Q: What does SevenNet-l3i5 (machine-learned potential) give for TlAgAl2F8 (thallium silver aluminum fluoride) [I4/mmm, #139] (remark: doubtful: the cell and its end members may not have kept one structure)?
A: The enthalpy of mixing ΔH_mix from the P4/mmm end members TlAlF4 and AgAlF4 is 1.239 meV per atom.